First-principles data

Compound, Space group, System, Method, Remark, Electron affinity [eV]
orthorhombic Li2ZnGeO4(010) slab, Pmn21, 11.0 Å slab, r2SCAN, -, 2.46
Cs4ZnAs2, R-3m, "(11-20) surface, 12.3 Å film", PBEsol, -, 1.80
monoclinic Ti2TeSe6, C2/m, "2D sheet, 3L", MS-B86bl, -, 5.01
K2HSBr, P21/m, "(010) surface, 9.6 Å film", mBEEF, -, 1.56
monoclinic TlNbOBr4, C2, "2D sheet, 1-layer-thick film", HSE06, -, 5.23
Ga3SeS2, Cm, "sheet, 2 layers", r2SCAN, doubtful, 3.52
rhombohedral Na2PdCl6, R-3, "2D sheet, 2L", r2SCAN+D3(BJ), -, 6.17
MgCd3STe3, P3m1, "(11-20) surface, 6.7 Å film", LDA, -, 3.91